First-principles data

LaNiSn in #62 by GGA-PBE → enthalpy of formation -0.6 eV/atom
Hf4PtSi3 in Pm by GGA-PBEsol (remark: doubtful: it includes the strain energy of another functional's geometry) → enthalpy of formation -0.9 eV/atom
YN in P-6m2 by PET-MAD-S 1.6 (machine-learned potential) → enthalpy of formation -1.5 eV/atom; vs experimental value: YN (cubic, Fm-3m): formation enthalpy = -299.2 kJ/mol (298 K)
CuBr (copper(I) bromide), ultrathin sheet by GGA-PBEsol → enthalpy of formation -0.3 eV/atom
CsCl-type nickel monosilicide by SevenNet-0 (machine-learned potential) → enthalpy of formation -0.3 eV/atom; vs experimental value: NiSi (Pnma): formation enthalpy = -0.445 eV/atom
FeBr$_2$ (iron(II) bromide), ultrathin sheet by r²SCAN → enthalpy of formation -0.8 eV/atom
In2SbP in P-4m2 by SevenNet-l3i5 (machine-learned potential) → enthalpy of formation -0.2 eV/atom
AlSb2BiTe5 in P3m1 by DFT-LDA → enthalpy of formation -0.1 eV/atom
Ga$_3$AlAs$_3$P in #38 by PET-OMAD-S+D3(BJ) (machine-learned potential) → enthalpy of formation -0.3 eV/atom
In2AlP2Sb in I4mm by GGA-PBE → enthalpy of formation 0.0 eV/atom
Sc2O2Te in I4/mmm by SevenNet-l3i5 (machine-learned potential) → enthalpy of formation -2.7 eV/atom
AgCuSn$_2$ in #58 by MACE-MPA-0 (machine-learned potential) → enthalpy of formation 0.0 eV/atom
Pt$_3$Zn$_3$AlSn in #38 by MACE-MPA-0 (machine-learned potential) → enthalpy of formation -0.4 eV/atom
CdZnGeO4 in Imma by MACE-MPA-0 (machine-learned potential) → enthalpy of formation -1.5 eV/atom
ZnSiTe3, sheet by GGA-PBEsol → enthalpy of formation 0.0 eV/atom
Na$_3$Hg in #225 by PET-OMat-S (machine-learned potential) → enthalpy of formation -0.2 eV/atom; vs experimental value: Na3Hg (phase not stated): formation enthalpy = -11.1 kcal/mol
WIr in #123 by PET-MAD-S 1.6 (machine-learned potential) → enthalpy of formation -0.2 eV/atom
IrPtO$_4$ in #164 by DFT-LDA (remark: doubtful: it includes the strain energy of another functional's geometry) → enthalpy of formation -0.8 eV/atom
Ga$_4$AlIn$_3$As$_8$ in #160 by GGA-PBE → enthalpy of formation -0.3 eV/atom
Y$_6$ScInN$_8$ in #12 by DFT-LDA → enthalpy of formation -1.8 eV/atom
Li7TaS6 in R3 by MACE-MPA-0 (machine-learned potential) → enthalpy of formation -1.2 eV/atom
Si$_2$CGe in #115 by PET-OMAD-S (machine-learned potential) → enthalpy of formation 0.2 eV/atom
B32 LiZn by RPBE → enthalpy of formation -0.2 eV/atom
Pb$_2$ZrTiO$_6$ (PZT 50/50) in #38 by DFT-LDA (remark: doubtful: it includes the strain energy of another functional's geometry) → enthalpy of formation -2.7 eV/atom